DFT results

Formula; Space group; System; Method; Total spin-up minus spin-down population of the Al atoms [electrons]; Total spin-up minus spin-down population of the Hf atoms [electrons]; Total spin-up minus spin-down population of the O atoms [electrons]
α-Al2O3; R-3c; substitutional hafnium on the aluminum site paired with substitutional hafnium on the aluminum site (HfAl–HfAl), charge -1, spin 1/2, about Ci symmetry; PBEsol on HSE06 geometries; 0.05; 0.61; 0.34